{"compound": "gaseous TaCl5(PH3)⁻", "system": "doublet, anion of: pentachloro(phosphine)tantalum", "method": "ωB97X-D3(BJ)", "maximum bond angle θ(Cl-Ta-P) [degrees]": 174}